PbMn(SO4)2 (P43212) by r2SCAN+U -> pressure coefficient of the band gap dE_g/dP 20.2 meV/GPa, computed band-gap deformation potential dE_g/d ln V -1.45 eV, computed volume deformation potential of the minimum direct band gap -1.33 eV, fractional change in magnetic moment per fractional change in volume 0.02, hydrostatic bulk modulus 71.7 GPa
SrNiF5 (P2_1/c) by r2SCAN+U -> pressure coefficient of the band gap dE_g/dP 19.4 meV/GPa, computed band-gap deformation potential dE_g/d ln V -0.84 eV, computed volume deformation potential of the minimum direct band gap -0.96 eV, fractional change in magnetic moment per fractional change in volume 0.23, hydrostatic bulk modulus 43.4 GPa
MgIn2GeN4 (I-42m) by r2SCAN -> pressure coefficient of the band gap dE_g/dP 29.6 meV/GPa, computed band-gap deformation potential dE_g/d ln V -4.42 eV, computed volume deformation potential of the minimum direct band gap -4.42 eV, hydrostatic bulk modulus 149 GPa
Ba3Fe2RhO9 (P63mc) by r2SCAN+U -> pressure coefficient of the band gap dE_g/dP -14.0 meV/GPa, computed band-gap deformation potential dE_g/d ln V 1.73 eV, computed volume deformation potential of the minimum direct band gap 1.73 eV, fractional change in magnetic moment per fractional change in volume 0.25, hydrostatic bulk modulus 123 GPa